Simulation summary

At the PBEsol on HSE06 geometries level, C on Si's site next to Zr on Si's site in alpha-quartz SiO2 in P3221 (charge +1, spin 1/2, about C1 symmetry, nucleus: Si with 4 O at 1.60 to 1.68 Å, 1.68 Å from the atom with the most spin) (remark: the isotropic part lacks core polarization) shows a ²⁹Si isotropic hyperfine coupling constant of 37.4 MHz and an A_dip(²⁹Si) (A∥ = A_iso + 2A_dip) of -0.79 MHz. According to r2SCAN on HSE06 geometries, zinc on the silicon site (ZnSi) in β-silicon carbide (3C polytype, charge 0, spin 1, about C3v symmetry, nucleus: Si with 4 C at 1.87 to 1.90 Å, 1.87 Å from the atom with the most spin, mean of 6 alike) (remark: the isotropic part lacks core polarization) has a ²⁹Si isotropic hyperfine coupling constant of 8.90 MHz and an A_dip(²⁹Si) (A∥ = A_iso + 2A_dip) of -0.72 MHz. According to DD-PBE0 on HSE06 geometries, a vanadium interstitial in zinc-blende SiGe (an ordered alloy, charge +1, spin 2, about Td symmetry, nucleus: Si with 4 Ge at 2.40 Å, 9.91 Å from the atom with the most spin, mean of 12 alike) (remark: the ground state is unsure; a mean over unlike nuclei or directions; the isotropic part lacks core polarization) has a ²⁹Si isotropic hyperfine coupling constant of -0.60 MHz and an A_dip(²⁹Si) (A∥ = A_iso + 2A_dip) of -0.04 MHz. At the DD-PBE0 on HSE06 geometries level, vanadium (V, which isn't a vacancy) on Si's site in beta-Si3N4 in P63/m (charge 0, spin 1/2, about Cs symmetry, nucleus: Si with 4 N at 1.71 to 1.74 Å, 3.01 Å from the atom with the most spin) (remark: the isotropic part lacks core polarization) shows a ²⁹Si isotropic hyperfine coupling constant of -24.5 MHz and an A_dip(²⁹Si) (A∥ = A_iso + 2A_dip) of -1.61 MHz. According to hybrid DFT (HSE06), a pair made of a substitutional zinc atom and a chromium interstitial (Zn(Si)–Cr(i)) in c-silicon (charge -1, spin 5/2, about C3v symmetry, nucleus: Si with 4 Si at 2.36 Å, 4.59 Å from the atom with the most spin, mean of 3 alike) (remark: the isotropic part lacks core polarization) has a ²⁹Si isotropic hyperfine coupling constant of -3.57 MHz and an A_dip(²⁹Si) (A∥ = A_iso + 2A_dip) of -0.19 MHz. According to hybrid DFT (HSE06), a pair made of a silicon antisite on the hafnium site and a hafnium-site vacancy (SiHf–VHf) in hafnon (hafnium silicate) (charge -1, spin 1/2, about C1 symmetry, nucleus: Si with 4 O at 1.59 to 1.67 Å, part of the defect, 3.94 Å from the atom with the most spin) (remark: the isotropic part lacks core polarization) has a ²⁹Si isotropic hyperfine coupling constant of 0.01 MHz and an A_dip(²⁹Si) (A∥ = A_iso + 2A_dip) of -0.22 MHz. According to r2SCAN on HSE06 geometries, manganese on the silicon site (MnSi) in sinoite (disilicon dinitride oxide) (charge -2, spin 5/2, about C1 symmetry, nucleus: Si with 1 O at 1.64 Å and 3 N at 1.65 to 1.75 Å, 3.07 Å from the atom with the most spin) (remark: the isotropic part lacks core polarization) has a ²⁹Si isotropic hyperfine coupling constant of -3.65 MHz and an A_dip(²⁹Si) (A∥ = A_iso + 2A_dip) of -0.49 MHz.